Compound, Symmetry, Case, Theory, Result
Ta3V3RhNi, R3, -, AM05, density of states within about 0.4 eV of the Fermi level 1.021 states/eV per atom
Ti4MoNi, P4/mmm, "neutral Mo-on-Ti antisite (next to 4 Mo, 1 Ni and 9 Ti), 24-atom cell", r²SCAN, density of states within about 0.4 eV of the Fermi level 1.231 states/eV per atom
Hf2V3Fe, R-3m, -, SCAN, density of states within about 0.4 eV of the Fermi level 0.973 states/eV per atom
CaCoPdGe2, I-4m2, "Pd_Co[0], periodic cell with 25 atoms", r²SCAN, density of states within about 0.4 eV of the Fermi level 0.454 states/eV per atom; spin polarisation near the Fermi level 0.90 %; net spin moment of the cell 5.414 μB; largest spin moment on one atom 1.364 μB
Mg2NiGa8, P4/mmm, "V_Ga[0] (site 1 of 3), periodic cell with 33 atoms", HISS, density of states within about 0.4 eV of the Fermi level 0.264 states/eV per atom
Zr3Sb4, I4/mmm, -, vdW-DF2, density of states within about 0.4 eV of the Fermi level 0.614 states/eV per atom
Nb3S4, P63/m, -, r²SCAN+rVV10, density of states within about 0.4 eV of the Fermi level 0.405 states/eV per atom
Ti9NbZn2, P4/mmm, -, MVS, density of states within about 0.4 eV of the Fermi level 1.163 states/eV per atom
ζ-Fe2N-type tungsten hemicarbide, -, "P_C, 1 in every 8 substituted", r²SCAN, density of states within about 0.4 eV of the Fermi level 0.490 states/eV per atom
CrCoPt2, P4/mmm, "Pt_Cr[0], periodic cell with 32 atoms", r²SCAN, density of states within about 0.4 eV of the Fermi level 0.888 states/eV per atom; spin polarisation near the Fermi level 10.12 %; net spin moment of the cell 38.41 μB; largest spin moment on one atom 3.185 μB
Ta5WCN5, Pm, -, PBEsol, density of states within about 0.4 eV of the Fermi level 0.160 states/eV per atom
Ca3LaNi8, R3m, -, r²SCAN, density of states within about 0.4 eV of the Fermi level 0.753 states/eV per atom
Ba6IrO2, C2/m, "La_Ba (next to 3 O), 1 in every 18 substituted", PBEsol, density of states within about 0.4 eV of the Fermi level 0.697 states/eV per atom
Pt5S4Se3Te3, P1, -, HSE12s, density of states within about 0.4 eV of the Fermi level 0.155 states/eV per atom
Sr2Au4AgZn3, P-4m2, "neutral Zn vacancy (4-fold site), 30-atom cell", HSE06, density of states within about 0.4 eV of the Fermi level 0.324 states/eV per atom
Si3GeSn2, P3m1, "Pb_Si (site 5 of 6), 1 in every 18 substituted", HSE06, density of states within about 0.4 eV of the Fermi level 0.129 states/eV per atom
Au2CuAlTe4, I-42m, -, PBEsol, density of states within about 0.4 eV of the Fermi level 0.484 states/eV per atom
TiTaAlC, P-6m2, -, r²SCAN+D3(BJ)+SOC, density of states within about 0.4 eV of the Fermi level 0.320 states/eV per atom
Hf2Zr5MoC4N4, Cm, far pair, vdW-DF-cx, density of states within about 0.4 eV of the Fermi level 0.281 states/eV per atom
Ti2Ni2CuAl5, P4/mbm, -, MVS, density of states within about 0.4 eV of the Fermi level 0.404 states/eV per atom
Ti2SiWC4, Cm, -, r²SCAN+rVV10, density of states within about 0.4 eV of the Fermi level 0.281 states/eV per atom
Y5Si3, P63/mcm, "Ca substituting for Y (15-fold site), 10% Ca", HSE06, density of states within about 0.4 eV of the Fermi level 0.407 states/eV per atom
TiTaMo2, P4/mmm, "Mo_Ta[0], periodic cell with 32 atoms", r²SCAN+SOC, density of states within about 0.4 eV of the Fermi level 1.138 states/eV per atom
HfWSi, Pnma, "Nb_Hf, 1 in every 8 substituted", PBEsol, density of states within about 0.4 eV of the Fermi level 0.438 states/eV per atom